At the GGA-PBEsol level, a two-dimensional structure of C (remark: doubtful) shows a work function of 4.31 eV.

At the PBE+rVV10L level, a sheet of ReMoS4 (+0.8% uniaxial strain in its plane, at right angles to a shortest lattice vector) shows a work function of 4.51 eV.

According to AM05, a two-dimensional structure of HfSnZr$_{2}$Te$_{8}$ (remark: doubtful) has a work function of 4.94 eV.

At the GGA-PBE level, a two-dimensional structure of TaS$_{2}$ (+1% biaxial strain in its plane) shows a work function of 5.95 eV.

At the GGA-PBEsol level, a two-dimensional structure of FeBr$_{2}$ (+1% biaxial strain in its plane) shows a work function of 5.16 eV.

At the r²SCAN+SOC level, a two-dimensional structure of TiMoTe$_{4}$ (on the lattice of WMoTe4) shows a work function of 4.98 eV.

According to rSCAN, a two-dimensional structure of NbSe$_{2}$ (+1.2% uniaxial strain in its plane, at right angles to a shortest lattice vector) has a work function of 5.71 eV.

According to DFT-LDA, a sheet of WReS3Se (remark: doubtful) has a work function of 4.33 eV.

At the r²SCAN level, a sheet of VSe2 (remark: doubtful) shows a work function of 5.14 eV.

At the RPBE level, a two-dimensional structure of CuScAsCl (remark: doubtful) shows a work function of 3.44 eV.

At the DFT-LDA level, a sheet of NbW2S6 (+2.4% uniaxial strain along a shortest lattice vector) shows a work function of 6.03 eV.

At the GGA-PBEsol level, a sheet of NiO (-0.75% biaxial strain in its plane) shows a work function of 4.91 eV.